First-principles data

gaseous Al(NCO)3, name: tris(isocyanato)aluminium | r2SCAN-D4//ωB97X-D3(BJ) (remark: not checked against measurements; this method's vertical and adiabatic electronic energies are in an impossible order, so at least one is poor) | vertical IE: 10.11 eV | adiabatic IP: 10.30 eV
gaseous SiH3(NsBu2), name: (di-sec-butylamino)silane (DSBAS) | CCSD(T)//ωB97X-D3(BJ) (remark: not checked against measurements) | vertical IE: 8.04 eV
gaseous BMe3(OMe2), name: (dimethyl ether)trimethylboron | r2SCAN-D4//ωB97X-D3(BJ) (remark: not checked against measurements) | vertical IE: 9.20 eV | adiabatic IP: 8.05 eV
gaseous BH2(NiPr2), name: (diisopropylamino)borane | ωB97M-V//ωB97X-D3(BJ) | vertical IE: 9.13 eV
gaseous Sc(NH2)(OEt)2, name: amidodiethoxoscandium | CCSD(T)//ωB97X-D3(BJ) (remark: not checked against measurements) | vertical IE: 8.90 eV | adiabatic IP: 8.23 eV | adiabatic electron affinity: 0.26 eV | anion vertical electron detachment energy (VEDE): 0.46 eV
gaseous TaCl3(OMe), name: trichloro(methoxo)tantalum | CCSD(T)//ωB97X-D3(BJ) (remark: not checked against measurements) | vertical IE: 7.16 eV | adiabatic IP: 6.38 eV | EA_v: 0.75 eV | adiabatic electron affinity: 1.71 eV | anion vertical electron detachment energy (VEDE): 2.43 eV
gaseous Pt(CO)3(py), name: tricarbonyl(pyridine)platinum | r2SCAN-D4//ωB97X-D3(BJ) (remark: not checked against measurements) | vertical IE: 8.03 eV | adiabatic IP: 7.14 eV | EA (adiabatic, anion made up of loosely associated fragments): 1.53 eV | vertical electron detachment energy of the weakly bound anionic fragment complex: 1.95 eV
gaseous RhCp(NCMe), name: (acetonitrile)(cyclopentadienyl)rhodium | r2SCAN-D4//ωB97X-D3(BJ) (remark: not checked against measurements) | vertical IE: 7.37 eV | ionization energy (adiabatic, cation rearranged): 6.18 eV | EA_v: 0.72 eV
gaseous Co(NO), name: nitrosylcobalt | B2GP-PLYP-D3(BJ)//ωB97X-D3(BJ) (remark: the double hybrid and the other functionals disagree; a ground state's spin is unsure; lacks the spin-orbit correction) | vertical IE: 6.71 eV
gaseous InCl2(NC4H8), name: dichloro(pyrrolidino)indium | CCSD(T)//ωB97X-D3(BJ) (remark: not checked against measurements) | vertical IE: 8.60 eV | EA_v: 0.48 eV | adiabatic electron affinity: 1.82 eV | anion vertical electron detachment energy (VEDE): 2.60 eV
gaseous PH2(NiPr2), name: (diisopropylamino)phosphine | ωB97M-V//ωB97X-D3(BJ) (remark: not checked against measurements) | vertical IE: 8.13 eV
gaseous SiPhF3, name: trifluoro(phenyl)silane | CCSD(T)//ωB97X-D3(BJ) (remark: not checked against measurements) | vertical IE: 9.91 eV | adiabatic IP: 9.56 eV
gaseous MnCp(CO)(PH3), name: carbonyl(cyclopentadienyl)(phosphine)manganese | PBE0-D3(BJ)//ωB97X-D3(BJ) (remark: not checked against measurements; a ground state's spin is unsure) | vertical IE: 6.22 eV | adiabatic IP: 5.93 eV | EA_v: 0.17 eV | adiabatic electron affinity: 0.56 eV
gaseous Ni(CO)(PF3), name: carbonyl(trifluorophosphine)nickel | CCSD(T)//ωB97X-D3(BJ) (remark: not checked against measurements; a large triples correction) | vertical IE: 8.40 eV | adiabatic IP: 7.77 eV
gaseous ZrCl3(NCO), name: trichloro(isocyanato)zirconium | CCSD(T)//ωB97X-D3(BJ) (remark: not checked against measurements) | vertical IE: 11.50 eV | adiabatic IP: 11.01 eV | EA_v: 0.99 eV | adiabatic electron affinity: 1.62 eV | anion vertical electron detachment energy (VEDE): 2.30 eV
gaseous W(CO)5(thf), name: pentacarbonyl(tetrahydrofuran)tungsten | ωB97M-V//ωB97X-D3(BJ) (remark: not checked against measurements; far from the other functionals) | vertical IE: 7.14 eV | adiabatic IP: 6.87 eV